DFT results

orthorhombic K₂WS₄ (Pnma, no. 62) | HSE06+D3 | volume: 26.5 Å³/atom